Computed values

With r2SCAN+rVV10, we obtain for hexagonal In2 P2 Sr1 [P63/mmc, no. 194] a compression modulus of 59 GPa.

Calculations on orthorhombic O6 Pb1 Sn2 [Pbcn, no. 60] with r2SCAN yield a compression modulus of 176 GPa.

With r2SCAN, we obtain for orthorhombic O7 Pb2 Sb2 [Ima2, no. 46] a compression modulus of 127 GPa.

With PBEsol, we obtain for tetragonal H1 Pt1 Sc1 [P4/mmm, no. 123] a compression modulus of 140 GPa.

Calculations on ZnRh2O4 [Fd-3m] with r2SCAN yield a compression modulus of 201 GPa.

With r2SCAN, we obtain for Nd2NiPdO5 [P41] a compression modulus of 155 GPa.

With r2SCAN, we obtain for hexagonal S3 Sc1 Y2 [P63/mmc, no. 194] a compression modulus of 100 GPa.

Calculations on cubic Hf1 N4 Zr2 [Fd-3m, no. 227] with r2SCAN yield a compression modulus of 221 GPa.

Calculations on CaPo [P63/mmc] with r2SCAN+rVV10 yield a compression modulus of 37 GPa.

With r2SCAN+rVV10, we obtain for GaBi3 [R-3m] a compression modulus of 55 GPa.

With r2SCAN+U, we obtain for (VO)2P2O7 [Pbcn] a compression modulus of 73 GPa.

With r2SCAN+U, we obtain for orthorhombic Ga1 K2 O10 V3 [Pna21, no. 33] a compression modulus of 65 GPa.

Calculations on monoclinic C6 Nb1 Ti3 W2 [C2/m, no. 12] with PBEsol yield a compression modulus of 318 GPa.

Calculations on rhombohedral Al1 Ca1 H24 Ir2 Re1 Y4 [R3m, no. 160] with r2SCAN yield a compression modulus of 64 GPa.

Calculations on rhombohedral C5 Ge1 Mo3 Zr3 [R3m, no. 160] with PBEsol yield a compression modulus of 256 GPa.

Calculations on Rb6In23Sb17 [P3] with r2SCAN+rVV10 yield a compression modulus of 34 GPa.

With r2SCAN, we obtain for trigonal Co4 Cr2 O9 [P321, no. 150] a compression modulus of 263 GPa.

With r2SCAN+rVV10, we obtain for hexagonal As1 Sr1 [P-62m, no. 189] a compression modulus of 45 GPa.

Calculations on rhombohedral As3 Cu1 Ge1 Si3 [R3m, no. 160] with r2SCAN yield a compression modulus of 79 GPa.

With r2SCAN+U, we obtain for monoclinic Cs1 O8 V3 [P21/m, no. 11] a compression modulus of 32 GPa.

With r2SCAN+U+rVV10, we obtain for monoclinic Ca1 Fe1 Li1 Mg1 O4 [P21/m, no. 11] a compression modulus of 104 GPa.

Calculations on orthorhombic Al2 Ge1 O10 V2 [Cmcm, no. 63] with r2SCAN+U yield a compression modulus of 120 GPa.

With r2SCAN+U, we obtain for MnFe2O5 [Cc] a compression modulus of 199 GPa.

With r2SCAN+rVV10, we obtain for tetragonal As2 Mg1 [P41212, no. 92] a compression modulus of 48 GPa.